Simulation summary

## monoclinic ZnAlInS2Te2 in C2, #5
LDA results
calculated band gap Eg: 0.82 eV